Compound, Theory, Remark, Result
Al-rich antiphase boundary on (1 1 1) with displacement vector 1/2[1 0 0] in fluorite AuAl2, DFT (r2SCAN), -, "largest interstitial site radius, center to nearest nucleus 2.60 Å"
Σ51 (117)[1-10] symmetric tilt grain boundary in rock-salt TiN, DFT (r2SCAN), -, distance from the centre of the largest interstitial void to the nearest atomic nucleus 2.70 Å
Σ19 (532)[-111] symmetric tilt grain boundary in L12 Al3Sc, DFT (r2SCAN), -, distance from the centre of the largest interstitial void to the nearest atomic nucleus 2.40 Å
asymmetric 42° grain boundary (1 0 0)/(3 2 0) in δ-Ni2Si, DFT (r2SCAN), may depend on the cell's size, "largest interstitial site radius, center to nearest nucleus 1.98 Å"
[11-2]-axis Σ29(423) STGB in fcc-Al, DFT (r2SCAN), -, distance from the centre of the largest interstitial void to the nearest atomic nucleus 2.31 Å
Σ5 (310) twin boundary in B20 CoSi, DFT (r2SCAN), r2SCAN probably overstates its magnetism, distance from the centre of the largest interstitial void to the nearest atomic nucleus 1.98 Å
the Σ39 (111) twist grain boundary in fcc Rh, DFT (r2SCAN), -, distance from the centre of the largest interstitial void to the nearest atomic nucleus 1.96 Å
Σ83 (735)[11-2] symmetric tilt grain boundary in diamond-cubic C, DFT (r2SCAN), -, distance from the centre of the largest interstitial void to the nearest atomic nucleus 1.84 Å
the (31-44) twin boundary in WC-type MoP, DFT (r2SCAN), -, distance from the centre of the largest interstitial void to the nearest atomic nucleus 2.20 Å
Σ65 (740)[001] symmetric tilt grain boundary in fcc Ir, DFT (r2SCAN), -, distance from the centre of the largest interstitial void to the nearest atomic nucleus 2.29 Å
"Σ3 asymmetric tilt GB in fcc Ag, (55-1) plane of one grain facing (117) of the other, tilt axis [1-10]", DFT (r2SCAN), a lower structure may exist, distance from the centre of the largest interstitial void to the nearest atomic nucleus 2.18 Å
"hcp Ru bicrystal interface, asymmetric 41° grain boundary, plane pair (1 0 -1 -2)/(-1 6 -5 -16)", DFT (r2SCAN), -, "largest interstitial site radius, center to nearest nucleus 2.20 Å"
Σ81 (778)[1-10] symmetric tilt grain boundary in bcc Mo, DFT (r2SCAN), -, distance from the centre of the largest interstitial void to the nearest atomic nucleus 2.14 Å
Σ67 [1-10](337) STGB in fcc Au, DFT (r2SCAN), a lower structure may exist; may depend on the cell's size, distance from the centre of the largest interstitial void to the nearest atomic nucleus 2.24 Å
the Σ33 (441)[1-10] symmetric tilt grain boundary in CsCl-type NiAl, DFT (r2SCAN), -, distance from the centre of the largest interstitial void to the nearest atomic nucleus 1.98 Å
Σ11 (113)[1-10] symmetric tilt grain boundary in rock-salt TaC, DFT (r2SCAN), -, distance from the centre of the largest interstitial void to the nearest atomic nucleus 2.00 Å
(332)[1-10] symmetric tilt grain boundary in θ-CuAl2, DFT (r2SCAN), -, distance from the centre of the largest interstitial void to the nearest atomic nucleus 2.18 Å
Σ9 (111)/(-1-15)[1-10] asymmetric tilt grain boundary in diamond-cubic Ge, DFT (r2SCAN), -, distance from the centre of the largest interstitial void to the nearest atomic nucleus 2.97 Å
Σ3 (110) twist grain boundary in rock-salt TiC, DFT (r2SCAN), -, distance from the centre of the largest interstitial void to the nearest atomic nucleus 1.95 Å
"the asymmetric 8.9° tilt grain boundary about [111], (0 1 -1)/(1 5 -6) in fcc Cu", DFT (r2SCAN), a lower structure may exist; may depend on the cell's size, "largest interstitial site radius, center to nearest nucleus 1.93 Å"
symmetric Σ17 [1-10] tilt boundary on (334) in RhAl with the CsCl structure, DFT (r2SCAN), a lower structure may exist, distance from the centre of the largest interstitial void to the nearest atomic nucleus 1.97 Å
(013) twin grain boundary in MnP-structure NiSi, DFT (r2SCAN), -, distance from the centre of the largest interstitial void to the nearest atomic nucleus 2.00 Å
the asymmetric 52.2° grain boundary (3 -4 0)/(2 -11 10) (Σ75) in bcc Ta, DFT (r2SCAN), may depend on the cell's size, "largest interstitial site radius, center to nearest nucleus 2.15 Å"
the Σ3 (112)[1-10] symmetric tilt grain boundary in rock-salt MgO, DFT (r2SCAN), -, distance from the centre of the largest interstitial void to the nearest atomic nucleus 2.08 Å